DFT results

[r²SCAN] Ca2Pd2Au3 (C2/m), (001) surface, 6.4 Å film: density of states within about 0.2 eV of the Fermi level = 0.415 states/eV per atom